DFT results

Ga₂CaAs₂ (space group R3̄m, no. 166), Ge substituting for As; HSE06; transition level ε(0/-1) measured from the VBM: 0.00 eV; transition level ε(0/-1) measured down from the CBM: 0.40 eV